The point defect Co_Ag in rhombohedral AgNCO (R-3) (16.7% Co) was studied in r2SCAN meta-GGA, where its net magnetic moment of the simulation cell (spin only) equals 2 μ_B and its maximum atom-resolved spin moment equals 1.846 μ_B.